DFT results

We ran r2SCAN + one-dimensional multiphonon theory with HSE06 coupling on the Al–Si complex (Al_Si–Si_N) in beta-Si₃N₄ in No. 176 (on the N site with 3 Si neighbours at a mean 1.73 Å, net spin 0 μB at charge +2 and 1 μB at charge +1) (remark: it has rearranged away from the named sites; one charge is never the lowest (negative U); such values missed their lab check badly, and real capture can be far faster) and found that its direct multiphonon capture cross-section at 300 K (hole capture at charge +1) is 1.7e-19 cm².

When Ge on Si's site next to S on C's site in 4H-SiC in P63mc (on the hexagonal site of C and the hexagonal site of Si, net spin 1 μB at charge +1 and 0 μB at charge 0) is calculated with DD-r2SCAN + one-dimensional multiphonon theory with HSE06 coupling (remark: the pair isn't bound at some charges; near or past the s-wave limit, so it only shows fast capture; such values missed their lab check badly, and real capture can be far faster), the direct multiphonon capture cross-section at 300 K (electron capture at charge +1) is 1.7e-13 cm².

We ran HISS + one-dimensional multiphonon theory with HSE06 coupling on As incorporated on the Zr sublattice in monoclinic ZrO₂ (net spin 1 μB at charge 0 and 0 μB at charge -1) (remark: one charge is never the lowest (negative U); depends on where the coupling is taken; such values missed their lab check badly, and real capture can be far faster) and found that its direct multiphonon capture cross-section at 300 K (electron capture at charge 0) is 2.1e-24 cm².

When the Hf–vacancy complex (Hf_In–V_O) in c-In₂O₃ (on the In site with 6 O neighbours at a mean 2.19 Å, net spin 1 μB at charge +2 and 0 μB at charge +1) is calculated with r2SCAN + one-dimensional multiphonon theory with HSE06 coupling (remark: the pair isn't bound at some charges; from an extrapolated curve; near or past the s-wave limit, so it only shows fast capture; such values missed their lab check badly, and real capture can be far faster), the direct multiphonon capture cross-section at 300 K (electron capture at charge +2) is 2.9e-13 cm².

We ran HSE06 + one-dimensional multiphonon theory on the F–Ti complex (F_O–Ti_Hf) in monoclinic HfO₂ in No. 14 (on the O site with 3 Hf neighbours at a mean 2.08 Å, net spin 1 μB at charge 0 and 2 μB at charge -1) (remark: such values missed their lab check badly, and real capture can be far faster) and found that its direct multiphonon capture cross-section at 300 K (electron capture at charge 0) is 1.6e-14 cm², its direct multiphonon capture cross-section at 150 K (electron capture at charge 0) is 2.5e-14 cm², its direct multiphonon capture cross-section at 450 K (electron capture at charge 0) is 1.2e-14 cm², its direct multiphonon capture coefficient at 300 K (electron capture at charge 0) is 1.5e-07 cm³/s and its activation energy of the capture cross-section near 300 K (electron capture at charge 0) is -0.02 eV.

When Ir incorporated on the Ga sublattice in β-Ga₂O₃ (on the Ga site with 6 O neighbours at a mean 2.00 Å, net spin 2 μB at charge +2 and 1 μB at charge +1) is calculated with DD-r2SCAN + one-dimensional multiphonon theory with HSE06 coupling (remark: the host also self-traps holes; other routes probably dominate; the repulsion is overstated; such values missed their lab check badly, and real capture can be far faster), the direct multiphonon capture cross-section at 300 K (hole capture at charge +1) is 3.1e-24 cm².

We ran HISS + one-dimensional multiphonon theory with HSE06 coupling on In on Zn's site next to a vacancy of O in wurtzite ZnO in P63mc (net spin 0 μB at charge +3 and 1 μB at charge +2, in a metastable form at charge +3) (remark: one charge is never the lowest (negative U); the pair isn't bound at some charges; one vibration describes it poorly; from an extrapolated curve; such values missed their lab check badly, and real capture can be far faster) and found that its direct multiphonon capture cross-section at 300 K (electron capture at charge +3) is 4.1e-14 cm².

When Fe incorporated on the Si sublattice in sinoite (Si₂N₂O) (net spin 3 μB at charge +1 and 4 μB at charge 0) is calculated with r2SCAN + one-dimensional multiphonon theory with HSE06 coupling (remark: the spin is unsure; from an extrapolated curve; such values missed their lab check badly, and real capture can be far faster), the direct multiphonon capture cross-section at 300 K (hole capture at charge 0) is 1.8e-15 cm².

When the F–Sn complex (F_O–Sn_Si) in alpha-quartz SiO₂ (net spin 0 μB at charge +1 and 1 μB at charge 0, in a metastable form at charge +1) is calculated with r2SCAN + one-dimensional multiphonon theory with HSE06 coupling (remark: it has rearranged away from the named sites; other routes probably dominate; such values missed their lab check badly, and real capture can be far faster), the direct multiphonon capture cross-section at 300 K (electron capture at charge +1) is 6e-19 cm².

We ran HSE06 + one-dimensional multiphonon theory on the Bi–Si complex (Bi_Si–Siᵢ) in diamond cubic Si in No. 227 (net spin 0 μB at charge +1 and 1 μB at charge 0, in a metastable form at charge 0) (remark: from an extrapolated curve; such values missed their lab check badly, and real capture can be far faster) and found that its direct multiphonon capture cross-section at 300 K (electron capture at charge +1) is 1.8e-14 cm², its direct multiphonon capture cross-section at 150 K (electron capture at charge +1) is 1.3e-14 cm², its direct multiphonon capture cross-section at 450 K (electron capture at charge +1) is 1.9e-14 cm², its direct multiphonon capture coefficient at 300 K (electron capture at charge +1) is 3.7e-07 cm³/s and its activation energy of the capture cross-section near 300 K (electron capture at charge +1) is 0.01 eV.

When the Ge–vacancy complex (Ge_Al–V_N) in wurtzite AlN in No. 186 (net spin 1 μB at charge -1 and 0 μB at charge -2, in a metastable form at charge -2) is calculated with HISS + one-dimensional multiphonon theory with HSE06 coupling (remark: one charge is never the lowest (negative U); a lower electronic state was found; other routes probably dominate; depends on where the coupling is taken; such values missed their lab check badly, and real capture can be far faster), the direct multiphonon capture cross-section at 300 K (electron capture at charge -1) is 1.1e-18 cm².

When the S–H complex (S_C–Hᵢ) in cubic C in No. 227 (net spin 1 μB at charge 0 and 0 μB at charge -1) is calculated with HSE06 + one-dimensional multiphonon theory (remark: such values missed their lab check badly, and real capture can be far faster), the direct multiphonon capture cross-section at 300 K (electron capture at charge 0) is 8.2e-16 cm², the direct multiphonon capture cross-section at 150 K (electron capture at charge 0) is 1.1e-15 cm², the direct multiphonon capture cross-section at 450 K (electron capture at charge 0) is 7.1e-16 cm², the direct multiphonon capture coefficient at 300 K (electron capture at charge 0) is 1.4e-08 cm³/s and the activation energy of the capture cross-section near 300 K (electron capture at charge 0) is -0.01 eV.

We ran r2SCAN + one-dimensional multiphonon theory with HSE06 coupling on As incorporated on the Al sublattice in α-Al₂O₃ in No. 167 (net spin 0 μB at charge +2 and 1 μB at charge +1) (remark: one charge is never the lowest (negative U); from an extrapolated curve; other routes probably dominate; such values missed their lab check badly, and real capture can be far faster) and found that its direct multiphonon capture cross-section at 300 K (electron capture at charge +2) is 6.7e-17 cm².

We ran HISS + one-dimensional multiphonon theory with HSE06 coupling on Ga incorporated on the Sn sublattice in cassiterite (SnO₂) (net spin 2 μB at charge +1 and 1 μB at charge 0, in a metastable form at charge 0) (remark: such values missed their lab check badly, and real capture can be far faster) and found that its direct multiphonon capture cross-section at 300 K (hole capture at charge 0) is 8.6e-15 cm².

We ran HISS + one-dimensional multiphonon theory with HSE06 coupling on the Zn–vacancy complex (Zn_Ga–V_Ga) in wurtzite GaN (net spin 0 μB at charge 0 and 1 μB at charge -1, in a metastable form at charge -1) (remark: the same atoms are lower as another defect; from an extrapolated curve; other routes probably dominate; such values missed their lab check badly, and real capture can be far faster) and found that its direct multiphonon capture cross-section at 300 K (hole capture at charge -1) is 2.6e-19 cm².

We ran HSE06 + one-dimensional multiphonon theory on Mn on Y's site in cubic Y2O3 in Ia-3 (on the Y site with 6 O neighbours at a mean 2.28 Å, net spin 4 μB at charge 0 and 5 μB at charge -1) (remark: the carrier changes its orbital on the way; other routes probably dominate; depends on where the coupling is taken; such values missed their lab check badly, and real capture can be far faster) and found that its direct multiphonon capture cross-section at 300 K (electron capture at charge 0) is 1.9e-20 cm², its direct multiphonon capture cross-section at 150 K (electron capture at charge 0) is 8.9e-21 cm², its direct multiphonon capture cross-section at 450 K (electron capture at charge 0) is 4.1e-20 cm², its direct multiphonon capture coefficient at 300 K (electron capture at charge 0) is 3.1e-13 cm³/s and its activation energy of the capture cross-section near 300 K (electron capture at charge 0) is 0.05 eV.

When Rh on Ti's site in tetragonal SrTiO3 in I4/mcm (net spin 2 μB at charge +1 and 1 μB at charge 0) is calculated with HSE06 + one-dimensional multiphonon theory (remark: the carrier changes its orbital on the way; depends on the cell's size; may include a distortion of the host itself; from an extrapolated curve; near or past the s-wave limit, so it only shows fast capture; such values missed their lab check badly, and real capture can be far faster), the direct multiphonon capture cross-section at 300 K (hole capture at charge 0) is 2.6e-14 cm², the direct multiphonon capture cross-section at 150 K (hole capture at charge 0) is 3.8e-14 cm², the direct multiphonon capture cross-section at 450 K (hole capture at charge 0) is 2e-14 cm², the direct multiphonon capture coefficient at 300 K (hole capture at charge 0) is 1.7e-07 cm³/s and the activation energy of the capture cross-section near 300 K (hole capture at charge 0) is -0.02 eV.

We ran HSE06 + one-dimensional multiphonon theory on Hf incorporated on the Mg sublattice in cubic MgO in No. 225 (net spin 1 μB at charge +1 and 2 μB at charge 0) (remark: from an extrapolated curve; other routes probably dominate; such values missed their lab check badly, and real capture can be far faster) and found that its direct multiphonon capture cross-section at 300 K (electron capture at charge +1) is 7.6e-21 cm², its direct multiphonon capture cross-section at 150 K (electron capture at charge +1) is 2.6e-21 cm², its direct multiphonon capture cross-section at 450 K (electron capture at charge +1) is 2.4e-20 cm², its direct multiphonon capture coefficient at 300 K (electron capture at charge +1) is 1.5e-13 cm³/s and its activation energy of the capture cross-section near 300 K (electron capture at charge +1) is 0.07 eV.

When the Mg–F complex (Mg_Zn–Fᵢ) in monoclinic InGaZnO₄ in No. 10 (with its cations ordered, net spin 1 μB at charge 0 and 0 μB at charge -1) is calculated with HISS + one-dimensional multiphonon theory with HSE06 coupling (remark: the same atoms are lower as another defect; the carrier changes its orbital on the way; from an extrapolated curve; near or past the s-wave limit, so it only shows fast capture; such values missed their lab check badly, and real capture can be far faster), the direct multiphonon capture cross-section at 300 K (hole capture at charge -1) is 1e-12 cm².

We ran DD-r2SCAN + one-dimensional multiphonon theory with HSE06 coupling on Ta incorporated on the Ga sublattice in cubic GaP (net spin 2 μB at charge 0 and 1 μB at charge -1) (remark: the spin is unsure; from an extrapolated curve; such values missed their lab check badly, and real capture can be far faster) and found that its direct multiphonon capture cross-section at 300 K (electron capture at charge 0) is 3.7e-15 cm².

We ran r2SCAN + one-dimensional multiphonon theory with HSE06 coupling on the O–H complex (O_As–Hᵢ) in zinc-blende GaAs (net spin 0 μB at charge +2 and 1 μB at charge +1) (remark: one charge is never the lowest (negative U); one vibration describes it poorly; such values missed their lab check badly, and real capture can be far faster) and found that its direct multiphonon capture cross-section at 300 K (hole capture at charge +1) is 2.1e-16 cm².

When Ta incorporated on the Ga sublattice in CuAu-I ordered In₀.₅Ga₀.₅As (net spin 0 μB at charge +2 and 1 μB at charge +1) is calculated with r2SCAN + one-dimensional multiphonon theory with HSE06 coupling (remark: other routes probably dominate; such values missed their lab check badly, and real capture can be far faster), the direct multiphonon capture cross-section at 300 K (electron capture at charge +2) is 1e-15 cm² and the direct multiphonon capture cross-section at 300 K (hole capture at charge +1) is 1.9e-20 cm².

When Al on the As site in zinc-blende AlAs (net spin 1 μB at charge -1 and 0 μB at charge -2) is calculated with r2SCAN + one-dimensional multiphonon theory with HSE06 coupling (remark: other routes probably dominate; depends on where the coupling is taken; such values missed their lab check badly, and real capture can be far faster), the direct multiphonon capture cross-section at 300 K (electron capture at charge -1) is 9.5e-22 cm².

We ran DD-r2SCAN + one-dimensional multiphonon theory with HSE06 coupling on the As–C complex (As_Ge–C_Ge) in diamond-cubic Ge (net spin 1 μB at charge 0 and 0 μB at charge -1) (remark: the pair isn't bound at some charges; from an extrapolated curve; such values missed their lab check badly, and real capture can be far faster) and found that its direct multiphonon capture cross-section at 300 K (electron capture at charge 0) is 1.6e-14 cm².